{"formula": "BaCaZn2Sn2", "sg": "Cm", "xc": "SevenNet-l3i5 (machine-learned potential)", "remark": "doubtful: the cell and its end members may not have kept one structure", "energy of mixing ΔE_mix (reference states: CaZnSn and BaZnSn, both in space group P63mc) [meV/atom]": -16.01}
{"formula": "Ba3CaZn4Sn4", "sg": "C2/m", "xc": "BEEF-vdW", "remark": "doubtful: it includes the strain energy of another functional's geometry", "energy of mixing ΔE_mix (reference states: CaZnSn and BaZnSn, both in space group P63mc) [meV/atom]": 18.46}